Calculations on Ca3Pt2Au (Cmmm, orthorhombic) with r²SCAN yield a L* (CIELAB colour) of 87, a colour parameter a* of -2, a b* value of 11 and a C* value in CIELAB color space of 11. With r²SCAN+rVV10, we obtain for C13H10ClNO (P-1, triclinic) a bulk elastic modulus of 14 GPa.